DFT results

## wurtzite AlN in P6_3mc, #186, point defect H_N
DFT-r2SCAN results
remark: the spin is unsure
number of unpaired electrons in the +2 charge state: 0.0
number of unpaired electrons in the 0 charge state: 0.0
number of unpaired electrons in the -1 charge state: 1
H local moment for q = -1 (PAW sphere): 0.00 Bohr magnetons

## gaseous NbCl3, 10 Pa in 100 Pa of N2
unimolecular rate theory on r2SCAN-D4//PBE0-D3(BJ) results
remark: the same calculation in ωB97M-V missed its lab check on main-group rates
common logarithm of the upper bound to the total one-step unimolecular thermal decomposition rate in s⁻¹ at 100 °C: -45.0
common logarithm of the upper bound to the total one-step unimolecular thermal decomposition rate in s⁻¹ at 200 °C: -32.8
common logarithm of the upper bound to the total one-step unimolecular thermal decomposition rate in s⁻¹ at 300 °C: -24.9
common logarithm of the upper bound to the total one-step unimolecular thermal decomposition rate in s⁻¹ at 400 °C: -19.4

## reaction BF(OH)⁺(g) → BF(g) + OH⁺(g)
ωB97M-V//ωB97X-D3(BJ) results
remark: not checked against measurements
dissociation energy D_0: 9.40 eV

## Mg(SH)⁺ → Mg⁺ + SH (gas phase)
ωB97M-V//ωB97X-D3(BJ) results
remark: not checked against measurements
dissociation energy D_0: 2.33 eV

## hydrogen-terminated Si(001)-2×1 surface, reaction SnCl4(g) + H* → SnCl3* + HCl(g) (exchange with a surface group; the two bonds swap partners) at a surface Ge atom next to Ge, surface cell area 2.36 nm²
transition-state theory on r2SCAN+rVV10 results
remark: not checked against measurements; other bonds change too
log10 of the reaction rate per free site in s⁻¹ from the gas at 1 Torr and 400 °C: -3.3
log10 of the reaction rate per free site in s⁻¹ from the gas at 1 Torr and 600 °C: -2.0
log10 of the reaction rate per free site in s⁻¹ from the gas at 1 Torr and 800 °C: -1.2
log10 of the reaction rate per free site in s⁻¹ from the gas at 1 Torr and 1000 °C: -0.5
log10 of the surface reaction rate constant in s⁻¹, starting from the adsorbed state, at 400 °C: 5.5
log10 of the surface reaction rate constant in s⁻¹, starting from the adsorbed state, at 600 °C: 7.2

## amorphous HfO2 with 6.7 OH per nm², surface O atom (bonded to 2 H and Hf; donating an H bond to O; 0.1 Å below the adsorbate-free surface's top heavy atom) beside reacted HCl (split into Cl (on Hf) and H (on O)), coverage 0.84 per nm²
r2SCAN ΔSCF on r2SCAN+rVV10 geometries results
remark: its lab check passed, but had no case like this; one small patch, and a learned potential made the glass; other products may be lower
O 1s core-electron binding energy (CEBE) from the adsorbate-free substrate's vacuum level on a scale anchored to one measured line: 537.81 eV
O 1s chemical shift referenced to the substrate's own O 1s line: 3.46 eV
O 1s initial-state shift vs. the substrate line: 1.64 eV
core-hole screening contribution to the O 1s BE shift relative to the substrate signal: 1.82 eV

## CsCl-type RhAl(110) / 4 atomic planes of hcp Ru(0001) / CsCl-type RhAl(110) junction, stacking listed from the bottom, 5:10:5 coincidence supercell, up to 3.3% strain, close-packed rows aligned
LAK + Landauer transport results
remark: the same calculation in r2SCAN missed its lab check on sharp joins of pure metals; an idealized interface
specific resistance: 4.20 fΩ m²
R̄: 62.0 %
G/A (Landauer): 0.1474 ×10¹⁵ S/m²

## zinc-blende BN, point defect Sb_B, charge state q = 0
r2SCAN + T-matrix and Boltzmann transport results
remark: this method missed its lab check; rough, as it's largely extrapolated to long waves
lattice thermal conductivity at 300 K for a defect concentration of 1 × 10²¹ cm⁻³: 55.2 W/m·K

## gas-phase oxidative addition Cu(hfac) + Si2H6 → Cu(SiH3)2(hfac), hfac: hexafluoroacetylacetonate
PW6B95-D3(BJ)//ωB97X-D3(BJ) results
remark: the same calculation in ωB97M-V missed its lab check on transition metals' reaction enthalpies; the bond is only partly broken in the product
enthalpy change from reactants to products at 298 K: -83.0 kJ mol⁻¹

## reaction GeH2(GeH3)⁺(g) → GeH(GeH3)(g) + H⁺(g)
ωB97M-V//ωB97X-D3(BJ) results
remark: not checked against measurements
dissociation energy D_0: 8.52 eV

## non-crystalline Si3N4 with 4.3 surface NH2 and 4.3 surface NH per square nanometer, reaction [C4H7O2]* + Ru(tmm)(CO)3 → [C4H7O2]Ru(tmm)(CO)2* + CO (Ru(tmm)(CO)3 = tricarbonyl(trimethylenemethane)ruthenium) at a full inhibitor layer of butanoic acid (bound by nPrCOOH + NH2* → C4H7O2* + NH3; 4.3 per nm²), 1.16 nm² supercell, gas pressure 10 Pa
transition-state theory on ωB97M-V//r2SCAN+rVV10 results
remark: not checked against measurements; its edge-sharing tetrahedra may be unusually reactive; one patch of a glass that a learned potential made; the slab has a lower form; with estimated vibrations
log₁₀ of the net reaction rate per surface site (s⁻¹) at 150 °C, side reactions ignored: -18.0
log₁₀ of the net reaction rate per surface site (s⁻¹) at 250 °C, side reactions ignored: -14.6
log₁₀ of the net reaction rate per surface site (s⁻¹) at 350 °C, side reactions ignored: -12.3

## the reaction CH2OH* → CHOH* + H* on Cu(111)
harmonic transition-state theory on RPBE//rev-vdW-DF2 results
log10(k_f/s⁻¹) at 200 °C: 5.6
log10(k_f/s⁻¹) at 300 °C: 6.9
log10(k_f/s⁻¹) at 400 °C: 7.8
log10 of the reverse rate coefficient in s⁻¹ per surface site at 300 °C, for unit coverages of the reacting species: 9.4

## MeSH adsorbed on Ir(111), with a quarter layer of O in fcc hollows (2×2), molecular adsorption, coverage 0.98 nm⁻²
r2SCAN+rVV10 results
closest bonding distance of adsorbate S to surface Ir: 2.32 Å
largest change in S-H bond length on adsorption: 0.010 Å
largest change in C-H bond length on adsorption: 0.003 Å
largest change in S-C bond length on adsorption: 0.002 Å

## zinc-blende InP in F-43m, #216, point defect N_P, tetrahedral T_d center with net charge 0
RPBE at r2SCAN's lattice results
mean bond length d_N–In from the defect N to its 4 nearest In atoms (64-atom host supercell, 1×1×1 k-mesh): 2.267 Å

## CaAl2Ge2 in P-3m1, r2SCAN structure
r2SCAN + Boltzmann transport with a constant mean free path results
remark: not checked against measurements; its Fermi surface is small, so slight doping could change this greatly
transverse orbital magnetoresistance Δρ/ρ at Bλ = 100 T nm (averaged over three axes): 4.8 %
transverse orbital magnetoresistance Δρ/ρ at Bλ = 1000 T nm (averaged over three axes): 200 %
longitudinal orbital magnetoresistance Δρ/ρ at Bℓ = 100 T nm, averaged over three axes: 1.5 %
longitudinal orbital magnetoresistance Δρ/ρ at Bℓ = 1000 T nm, averaged over three axes: 19 %

## aq. reaction producing Si(OH)3(CH2NH2) + SiH3(OH) from Si(OH)2(OSiH3)(CH2NH2) + H2O, 1 M undissociated species in pure water, implicit solvent only
ωB97M-V/SMD//B3LYP-D4 results
remark: checked against only a few measurements
Gibbs free energy of reaction at 25 °C: -12.9 kJ mol⁻¹
ΔE_elec of reaction: 13.2 kJ mol⁻¹

## interstitial H at the (011) twin boundary in C54 TiSi2, 3.53 solute atoms per nm², with a the shortest axis and c the longest
PBEsol + Landauer transport results
remark: the same calculation in r2SCAN missed its lab check on pure metals' clean boundaries
increase in resistance-area product over the clean boundary: -0.055 fΩ m²
specific resistance: 0.723 fΩ m²
R̄: 30.7 %
G/A (Landauer): 0.4242 ×10¹⁵ S/m²

## gaseous GeH3
PBE0-D3(BJ) results
d_Ge-H (central atom-ligand bond): 1.531 Å
partial charge on the central Ge from IAO population analysis: 0.21 e
Bader charge of the central Ge atom: 0.98 e

## surface reaction Ta(NH3)F3(a) → Ta(NH3)F2(a) + F(a) on the N termination of ε-TaN(10-11)
optB88-vdW//rev-vdW-DF2 results
remark: the same calculation in rev-vdW-DF2 missed its lab check; the barrier may be too low, as DFT didn't follow the whole path
barrier height from the adsorbed reactant to the transition state: 0.18 eV

## O2_i molecule in a-In-Ga-Zn-O at an In:Ga:Zn atomic ratio of 1:1:4, mean over positions adjacent to cavities, electron chemical potential at the CBM, measured from O2 gas
HSE06 (relaxed in HSE06) results
remark: a learned potential made the glass; not checked against measurements, and a related check on crystals missed; without dispersion
defect formation energy, q = 0: 0.97 eV
defect formation energy, q = -1: 0.12 eV
defect formation energy, q = -2: -0.25 eV

## amorphous In-Ga-Zn-O (In:Ga:Zn = 3:1:2), In atom (with a share of the trapped electrons; neighbours O at 2.08, 2.16, 2.17 and 2.57 Å; nearest metal Zn at 3.14 Å; 3.02 Å from the defect) at interstitial H (charge -1; as a hydroxyl; nearest metals Zn at 2.5 Å, Ga at 2.9 Å, In at 2.9 Å, Ga at 2.9 Å and In at 3.0 Å)
LAK ΔSCF on r2SCAN geometries results
remark: not checked against measurements; a learned potential made the glass; it may ionize in a larger cell; metals trap two of the electrons, and in HSE06 such forms are almost never as stable as charge +1; without the cell's charged background, about 0.2 eV higher per unit of positive charge
core-electron binding energy shift ΔCEBE of In 3d from the In mean in the defect-free film: -0.94 eV

## gaseous AuCl(CO), name: carbonylchlorogold
ωB97M-V//ωB97X-D3(BJ) results
change in cation energy upon geometry optimization from the neutral structure: -0.06 eV
negative-ion energy change on relaxing from the neutral's geometry: -0.40 eV

## one He atom on free-standing monolayer h-BN with a triangular nine-atom hole (six B and three N) whose 9 rim atoms each carry one H
transition-state theory on r2SCAN+rVV10 results
remark: not checked against measurements; rough, by a factor of ten or more; no tunnelling
log10 of the crossing frequency in s⁻¹ through a single pore from the gas at 1 bar, 25 °C: 7.5
log10 of the pre-exponential factor in s⁻¹ for permeation per pore from the gas at 1 bar and 25 °C: 7.8
log10 of the crossing frequency in s⁻¹ through a single pore from the gas at 1 bar, 400 °C: 7.8
log10 of the pre-exponential factor in s⁻¹ for permeation per pore from the gas at 1 bar and 400 °C: 8.0

## MoSi2 in I4/mmm, C11b structure, under a constant hydrostatic pressure of 8 GPa, in tension along [001], other stresses relaxed, stress and strain counted from the hydrostatic state
DFT-r2SCAN results
remark: past the first instability in r2SCAN
ε_trans along [100] at ε_axial = +12.5%: -2.3 %
ε_trans along [100] at ε_axial = +15%: -2.7 %
ε_trans along [100] at ε_axial = +17.5%: -3.0 %
ε_trans along [100] at ε_axial = +20%: -3.4 %
ε_trans along [100] at ε_axial = +22.5%: -3.7 %
ε_trans along [100] at ε_axial = +25%: -4.2 %